DFT results

Formula & System & Method & Remark & Result \\
\hline
4-layer GaSe with AbbA BccB CaaC BccB stacking & stacking listed bottom to top, anions in uppercase & HSE06 on r2SCAN+rVV10 geometries & not checked against measurements & calculated Eg 2.12 eV \\
centrosymmetric orthorhombic (Pbcn) HfO2 with Mg dopants on 6.25% and W dopants on 6.25% of the metal sites & fully relaxed, single Hf28Mg2W2O64 SQS & HSE06 on r2SCAN+rVV10 geometries & not checked against measurements & calculated Eg (counting any defect levels) 4.30 eV \\
SnS-type monolayer of Pb2SSe (Pb and S above, Pb and Se below) & relaxed from a polar initial structure & r2SCAN meta-GGA & not checked against measurements & calculated Eg 1.86 eV \\
ZrO2 in the polar orthorhombic Pca2_1 phase & coherent (nucleation-free) switching with polar-spacer role reversal, (011) film, -3% biaxial strain & HSE06 on r2SCAN+rVV10 geometries & - & calculated Eg (at the transition state) 5.64 eV \\
polar orthorhombic (Pca21) Hf0.5Zr0.5O2 with Y on 12.5% of the cation sites and compensating vacancies on 3.12% of the O sites & clamped to the polar phase's (001) plane at 0% biaxial strain, in its own lowest orientation, one quasi-random Hf14Zr14Y4O62 cell & HSE06 on r2SCAN+rVV10 geometries & not checked against measurements & calculated Eg (counting any defect levels) 5.33 eV \\
layered hexagonal (held flat) ZnO with Li on 16.7% of the cation sites and Y on 16.7% of the cation sites & stress-free, one quasi-random Zn32Li8Y8O48 cell & r2SCAN+rVV10 & the same calculation in HSE06 missed its lab check & calculated Eg (counting any defect levels) 1.75 eV \\
t-phase ZrO2 (P42/nmc) with 6.25% Nd (cation-site basis) and 1.56% compensating O vacancies (O-site basis) & Zr30Nd2O63 SQS supercell, one configuration, matched to the polar phase's (111) plane at +2% biaxial strain, own lowest-energy orientation & HSE06 on r2SCAN+rVV10 geometries & not checked against measurements; the tetragonal cell is distorted, and is tetragonal only on average; 4f levels left out & calculated Eg (counting any defect levels) 5.47 eV \\
rock-salt AlN co-doped with 16.7 at.% Li and 16.7 at.% P (cation basis) & fully relaxed, single Al32Li8P8N48 SQS & HSE06 on r2SCAN+rVV10 geometries & this method missed its lab check & calculated Eg (counting any defect levels) 3.55 eV \\
tetragonal-phase Hf0.5Zr0.5O2 (P42/nmc) with substitutional nitrogen on 3.12% of the anion sublattice and 1.56% of oxygen sites left empty as compensating vacancies & Hf16Zr16O61N2 SQS supercell, one configuration, matched to the polar phase's (111) plane at +2% biaxial strain, own lowest-energy orientation & HSE06 on r2SCAN+rVV10 geometries & not checked against measurements; the tetragonal cell is distorted, and is tetragonal only on average & calculated Eg (counting any defect levels) 5.21 eV \\
polar orthorhombic (Pca21) HfO2 with Ho on 6.25% of the cation sites and compensating vacancies on 1.56% of the O sites & stress-free, one quasi-random Hf30Ho2O63 cell & HSE06 hybrid DFT & not checked against measurements; 4f levels left out & calculated Eg (counting any defect levels) 5.00 eV \\
polar orthorhombic (Pca21) HfO2 with Gd on 6.25% of the cation sites and compensating vacancies on 1.56% of the O sites & clamped to the polar phase's (111) plane at +3% biaxial strain, in its own lowest orientation, one quasi-random Hf30Gd2O63 cell & r2SCAN meta-GGA & not checked against measurements; 4f levels left out & calculated Eg (counting any defect levels) 4.03 eV \\
wurtzite ZnO with Na on 4.17% of the cation sites and Ga on 4.17% of the cation sites & stress-free, one quasi-random Zn44Na2Ga2O48 cell, lowest unconstrained path found for polarization reversal in 48 formula units & HSE06 on r2SCAN+rVV10 geometries & - & calculated Eg (at the transition state) 2.53 eV \\
(Zn, Zr)-codoped w-AlN with Zn on 16.7% and Zr on 16.7% of cation sites & (0001) film with εxx = εyy = +3% in the film plane, one Al32Zn8Zr8N48 SQS supercell, all dipoles reversed together via the layered hexagonal structure & HSE06 on r2SCAN+rVV10 geometries & - & calculated Eg (at the transition state) 1.64 eV \\
(Li, Ti)-codoped w-GaN with Li on 4.17% and Ti on 8.33% of cation sites & stress-free, one Ga42Ti4Li2N48 SQS, most favourable unconstrained ferroelectric reversal path identified in a cell of 48 f.u. & HSE06 on r2SCAN+rVV10 geometries & - & calculated Eg (at the transition state) 2.98 eV \\
a bilayer of ZrSSe (Se-Zr-S from the bottom) on ZrSSe (S-Zr-Se from the bottom) in AbC AbC stacking & sites lettered from the bottom, anions in capitals & HSE06 on r2SCAN+rVV10 geometries & not checked against measurements & calculated Eg 1.41 eV \\
Sn-doped polar orthorhombic HfO2 (Pca2₁) with Sn on 6.25% of cation sites & ε = -2% (biaxial), (111) film, Hf30Sn2O64 SQS supercell, uniform P reversal, oxygen moving across the cation planes via a Pbcm structure & HSE06 on r2SCAN+rVV10 geometries & - & calculated Eg (at the transition state) 5.63 eV \\